Calculated properties

## BaCoTe₂O₈ (#12), (100) surface, 8.5-Å-thick slab
r2SCAN+rVV10 results
surface energy: 0.50 J/m2

## Mg₆Pd₂Zn (#164), (112̄0) surface, 6.9-Å-thick slab
GGA-PBEsol results
surface energy: 0.92 J/m2